According to r2SCAN meta-GGA, hafnium silver carbide (Hf₃AgC) [Cmcm] has a hyperbolic window width of 0.00 eV and an average interband dielectric loss factor ε″ over the 800–2500 nm band of 31.
At the r2SCAN meta-GGA level, CaSc4Rh5 [P4/mmm] shows a hyperbolic window width of 0.00 eV and an average interband dielectric loss factor ε″ over the 800–2500 nm band of 39.